Crystal & System & Functional & Height h of C above the top atoms of the bare surface [angstrom] & Deviation of the carbon atom from the regular lattice position [angstrom] & C–Ir nearest-neighbour distance [angstrom] & Bader net atomic charge Q(C) [e] & Greatest distance moved by a host atom [angstrom] \\
\hline
stepped Ir(211) with one Ir atom at a depth of 4.6 Å replaced by C & C relaxes off the site & rev-vdW-DF2 & -2.77 & 2.23 & 2.00 & -0.49 & 0.37 \\